Calculated properties

Compound; Space group; Case; Theory; Remark; Result
gallium niobate; #82; -; r²SCAN; doubtful; direction-averaged hole mass mh (harmonic mean) 3.859 m0
CaTaIr2Al; #119; -; HSE12s; -; volume 19 Å3/atom
Pb2SiGe3; #8; using the Sn2SiGe3 cell parameters; HSE06; -; electronic density of states near the Fermi level (within about 0.2 eV) 0.024 states/eV per atom
CsBiO2; #15; -; PBEsol; -; volume 24 Å3/atom